First-principles data

* sapphire (Al₂O₃), aluminum-site cerium (Ce_Al), in the q = +1 charge state: r2SCAN Ce self-force constant along the softest principal axis 17.0 eV/Å², on-site IFC of Ce (intermediate axis) 36.0 eV/Å², on-site spring constant k_max of cerium in the direction of greatest stiffness 36.0 eV/Å²
* cubic diamond (C), substitutional cerium (Ce_C), in the q = +2 charge state: PBEsol (remark: from a small supercell, whose images affect the defect strongly) Ce self-force constant along the softest principal axis 30.2 eV/Å², on-site IFC of Ce (intermediate axis) 30.2 eV/Å², on-site spring constant k_max of cerium in the direction of greatest stiffness 72.9 eV/Å²